Simulation summary

## (2×2)-O_hcp/Ru(0001) at θ_O = 0.25, surface Ru atom (bonded to O and 9 Ru, and to I of the adsorbate; 1.1 Å below the adsorbate-free surface's top heavy atom; one of 4 alike) beside reacted SiI4 (split into ISi (on O and Ru) and 3 × I (on Ru)), surface concentration Γ = 0.99 nm⁻²
r2SCAN on r2SCAN+rVV10 geometries results
remark: other products may be lower
ground-state partial charge on Ru from Bader analysis: 0.25 e
atoms-in-molecules (AIM) charge on Ru with the core vacancy present and its charge counted: -0.06 e
max–min spread in initial-state Ru 3d5/2 chemical shifts among like atoms: 0.11 eV